compound  space group  system  measured  theory  result
Mo₆HfS₁₄I₄Br₂Cl₆  #5  -  -  r2SCAN+D4  D_calc 3.91 g/cc; energy relative to the most stable decomposition products 25 meV/atom
Ga₂Rh₃Ti  #67  -  -  r2SCAN  D_calc 9.89 g/cc; energy relative to the most stable decomposition products 7 meV/atom; atomization energy per atom 5.32 eV/atom; DOS(EF) 0.29 per eV per atom
Li3Mn2N2  Pmma  -  -  r2SCAN  D_calc 3.11 g/cc; energy relative to the most stable decomposition products 59 meV/atom; atomization energy per atom 3.47 eV/atom; DOS(EF) 0.15 per eV per atom
BeZn₃S₄  #121  -  -  r2SCAN+rVV10  D_calc 3.85 g/cc; atomization energy per atom 3.68 eV/atom
Th₂O₂S  #164  -  -  r2SCAN  D_calc 9.65 g/cc; energy relative to the most stable decomposition products 17 meV/atom; atomization energy per atom 7.42 eV/atom; DOS(EF) 0.28 per eV per atom
Ir₂RuPdTe₈  #11  -  -  r2SCAN+rVV10  D_calc 9.25 g/cc; energy relative to the most stable decomposition products 32 meV/atom; atomization energy per atom 4.19 eV/atom; DOS(EF) 0.30 per eV per atom
Ta₅Zr₁₂C₁₆O₂  #164  -  -  r2SCAN  D_calc 8.53 g/cc; energy relative to the most stable decomposition products 44 meV/atom; atomization energy per atom 7.87 eV/atom; DOS(EF) 0.20 per eV per atom
Hf2Cr2C3  C2/m  -  -  r2SCAN  D_calc 10.00 g/cc; energy relative to the most stable decomposition products 56 meV/atom; atomization energy per atom 6.64 eV/atom; DOS(EF) 0.35 per eV per atom
Fe₅Ti₃Ge₂  #166  -  -  r2SCAN  D_calc 7.88 g/cc; energy relative to the most stable decomposition products 107 meV/atom; atomization energy per atom 4.79 eV/atom
tetragonal BaO₂  -  -  density = 5.43 g/cm³ (tetragonal)  r2SCAN+U+rVV10  D_calc 5.74 g/cc
NiBe  Pm-3m  -  density = 6.252 g/cm³ (X-ray density)  r2SCAN  D_calc 6.48 g/cc; energy relative to the most stable decomposition products -81 meV/atom; atomization energy per atom 4.69 eV/atom; DOS(EF) 0.53 per eV per atom
rock-salt CaTe  #225  -  density = 4.33 g/cm³ (B1), cohesive energy = 662 kJ/mol (heats of formation)  r2SCAN+rVV10  D_calc 4.36 g/cc; atomization energy per atom 4.29 eV/atom
Al₂Ca₂SrN₄  #9  -  -  r2SCAN  D_calc 3.69 g/cc; energy relative to the most stable decomposition products 18 meV/atom; atomization energy per atom 4.87 eV/atom
SrIBr  P-3m1  -  -  vdW-DF-cx  D_calc 4.00 g/cc; energy relative to the most stable decomposition products 75 meV/atom
In2Ti4N3  R-3m  no spin  -  r2SCAN  D_calc 6.49 g/cc; atomization energy per atom 5.59 eV/atom; DOS(EF) 0.37 per eV per atom
Fe₁₉As₁₀  #75  -  -  r2SCAN  D_calc 7.33 g/cc; energy relative to the most stable decomposition products 41 meV/atom; atomization energy per atom 4.08 eV/atom; DOS(EF) 0.52 per eV per atom
ordered W₀.₅Mo₀.₅O₃  #2  -  -  r2SCAN+U+rVV10  D_calc 6.16 g/cc; energy relative to the most stable decomposition products 0 meV/atom
Nb₃CsGeAs₄  #191  nonmagnetic calculation  -  r2SCAN+rVV10  D_calc 5.77 g/cc; atomization energy per atom 4.61 eV/atom; DOS(EF) 0.21 per eV per atom
Sn₂Hf₁₁N₁₀  #187  -  -  r2SCAN  D_calc 12.93 g/cc; energy relative to the most stable decomposition products 43 meV/atom; atomization energy per atom 7.07 eV/atom; DOS(EF) 0.22 per eV per atom
monoclinic WZnSr₂O₆  -  -  -  r2SCAN  D_calc 6.91 g/cc; energy relative to the most stable decomposition products -13 meV/atom; atomization energy per atom 5.70 eV/atom
HgF₂·H₂O  #11  -  -  r2SCAN+rVV10  D_calc 6.83 g/cc; energy relative to the most stable decomposition products 28 meV/atom; atomization energy per atom 3.02 eV/atom
TlCuF3  I4/mcm  -  -  r2SCAN  D_calc 7.50 g/cc; energy relative to the most stable decomposition products -32 meV/atom; atomization energy per atom 3.63 eV/atom
CoTe3  Im-3  -  -  r2SCAN  D_calc 6.88 g/cc; energy relative to the most stable decomposition products 127 meV/atom; atomization energy per atom 2.88 eV/atom; DOS(EF) 0.19 per eV per atom
Cs4AsCl3  P21  -  -  r2SCAN+rVV10  D_calc 3.66 g/cc; energy relative to the most stable decomposition products 53 meV/atom; atomization energy per atom 3.12 eV/atom